{"formula": "CsKCdO2", "sg": "C2/c", "xc": "r2SCAN", "calculated band gap [eV]": 1.76}
{"formula": "Bi4O7", "sg": "P-1", "xc": "r2SCAN", "ρ [g/cm³]": 9.15, "E_hull (compound itself excluded from the hull) [meV per atom]": -13, "E_coh [eV/atom]": 3.83}
{"formula": "orthorhombic CuNiTi₂", "sg": "Pmmn", "xc": "PBE", "E_form [eV/atom]": -0.23}
{"formula": "monoclinic B₂F₈Pb", "sg": "C2/m", "xc": "HSE06", "calculated direct gap E_g^dir [eV]": 7.90, "ρ [g/cm³]": 4.68, "E_hull (compound itself excluded from the hull) [meV per atom]": -69}